Simulation summary

With PBEsol on HSE06 geometries, we obtain for an O vacancy with 2 N in place of 2 O beside it (charge +6; 4.0 Å into the amorphous InGaZnO4 from the interface; nearest its centre are N at 1.0 Å, N at 1.0 Å and O at 2.6 Å) in a stack of amorphous SiO2 on amorphous InGaZnO4 (model 2) (remark: atoms' shifts narrowly missed their lab check; one small model of the interface; includes a wider rearrangement of the stack; an unsure alignment; atoms move off their sites; the defect has rebonded away from its first site) an initial-state O 1s binding-energy shift caused by the defect (one atom 2.6 Å from the defect's centre, the lower in value of 2 sorts there) of 0.84 eV, an initial-state O 1s binding-energy shift caused by the defect (one atom 2.6 Å from the defect's centre, the higher in value of 2 sorts there) of 1.72 eV, an initial-state O 1s binding-energy shift caused by the defect (one atom 2.8 Å from the defect's centre) of 0.60 eV, an initial-state O 1s binding-energy shift caused by the defect (one atom 2.9 Å from the defect's centre) of 0.57 eV, an initial-state Ga 2p binding-energy shift caused by the defect (one atom 3.0 Å from the defect's centre) of 1.22 eV and an initial-state O 1s binding-energy shift caused by the defect (one atom 3.1 Å from the defect's centre) of 1.02 eV.
With PBEsol on HSE06 geometries, we obtain for interstitial H (charge -1; 0.4 Å into the amorphous SiO2 from the interface; nearest its centre are H at 0.0 Å, Si at 1.4 Å and O at 2.4 Å) in a stack of amorphous HfO2 on amorphous SiO2 (remark: atoms' shifts narrowly missed their lab check; one small model of the interface; includes a wider rearrangement of the stack) an initial-state O 1s binding-energy shift caused by the defect (one atom 3.2 Å from the defect's centre) of -0.14 eV, an initial-state Si 2p binding-energy shift caused by the defect (one atom 3.3 Å from the defect's centre, the lower in value of 2 sorts there) of -0.41 eV, an initial-state Si 2p binding-energy shift caused by the defect (one atom 3.3 Å from the defect's centre, the higher in value of 2 sorts there) of -0.12 eV and an initial-state Hf 4f binding-energy shift caused by the defect (one atom 3.6 Å from the defect's centre) of -0.21 eV.